DFT results

r2SCAN+rVV10 predicts that CaHfZnSb3 in P21/m has a unscreened plasma energy of free electrons of 3.22 eV, a least unscreened plasma energy over polarisations of 2.14 eV, a lowest plasmon of 14.88 eV, a sunlight absorbed by an opaque piece of 55 %, a daylight through a 10 nm film of 32 % and a width of hyperbolic range of 0.00 eV.